ScAl in Pm3̄m, cubic, vacancy-assisted beryllium migration, Sc sublattice, paired with V_Sc, rich limits at the elemental references or the onset of spontaneous vacancy formation, other compounds not considered by optB86b-vdW on r2SCAN geometries (remark: the same calculation in r2SCAN missed its lab check; the whole cell distorts, so it may depend on the cell's size; may not be converged with the cell's size; an upper bound; diffusion in real samples may be far faster) -> diffusion activation energy at the equilibrium vacancy concentration under Sc-rich conditions 2.50 eV, diffusion activation energy at the equilibrium vacancy concentration under Al-rich conditions 1.55 eV
Ni(iPr-amd)2* → Ni(CH₃CH(CH₂)NC(CH₃)NCH(CH₃)CH₃)(iPr-amd)* + H* on Al/Ni-terminated NiAl(110) in the presence of 1.8 preadsorbed CH₃CH(CH₂)CH₃ per nm², 1.64 nm² cell, iPr-amd: N,N'-diisopropylacetamidinate by harmonic transition-state theory on rev-vdW-DF2 (remark: this method missed its lab check on clean surfaces' barriers; any barrier to entering the layer is left out; may be too fast, as any rise to the separated fragments isn't counted) -> log10 of the reactive uptake coefficient at 300 °C, excluding site blocking by the layer -3.4
SnCl₂(g) + CH₃C(O)OH(g) → Sn(CH₃C(O)O)Cl(g) + HCl(g) by PW6B95-D3(BJ)//ωB97X-D3(BJ) (remark: the same calculation in ωB97M-V missed its lab check on activation energies) -> 298 K activation enthalpy for the singlet channel measured from the separated-reactant asymptote 1.2 kJ/mol
adsorbate-free θ-phase TaN(0001) ending in Ta, etch step O2(g) → 2 O (each on 3 Ta) (O2 breaking its O-O bond), in-plane supercell area: 0.89 nm2 by r2SCAN+rVV10 (remark: not checked against measurements; no saddle was found; the surface is metastable, as it has a lower form) -> E_a from the initial state of the path 0.00 eV
cation-codoped polar orthorhombic HfO₂ containing Y (6.25% of cation sites) and Mo (3.12% of cation sites), unstressed, one Hf₂₉Y₂MoO₆₄ SQS, uniform polarization inversion, SA-type oxygen displacement across the cation planes, Pbcm structure on the path by LDA (remark: not checked against measurements) -> energy barrier for polarization reversal 157.2 meV per formula unit, energy of the switched state relative to the initial state, with the dopant sites unchanged 1.2 meV per formula unit, ½ΔP on switching, c-axis component 67.3 μC cm⁻²
CHCCHCC on Ir(100) by rev-vdW-DF2 -> net Bader charge of the adsorbate -0.82 e, adsorption-induced work function change at a coverage of one adsorbate per 1.19 nm² -0.58 eV, harmonic ν_max of the adsorbate 3037 cm-1
ZrO2/SiO2 on Si(001), Zr atom (bonded to 5 O at 1.98 to 2.20 Å; 8.6 Å from the defect's centre; 0.7 Å into the amorphous SiO2 from the SiO2/ZrO2 interface nearest the channel's upper face) at interstitial H (charge +1; 0.9 Å into the Si from the Si/SiO2 interface at the channel's upper face) in a stack by PBEsol ΔSCF on HSE06 geometries (remark: atoms' shifts narrowly missed their lab check; one small model of the interface; a final state kept from drawing electrons into an empty level; includes this model's interface dipole) -> Zr 3d core-level shift with respect to the mean binding energy in the interior of a-ZrO₂ without the defect 0.68 eV, zirconium 3d chemical shift excluding final-state screening, referred to the average photoemission line inside the amorphous ZrO₂ film without the defect 0.41 eV, final-state shift ΔE_FS(Zr 3d) vs. the mean line inside a-ZrO₂ without the defect 0.27 eV
V_O complex with 2 N replacing 2 neighboring O, near the a-HfO₂/a-SiO₂ interface, 1.2 Å from interface 1 on the amorphous HfO₂ side by HSE06 (remark: one site in one model; this method missed its lab check) -> defect level (-1/-2) above E_V of a-HfO₂ 4.28 eV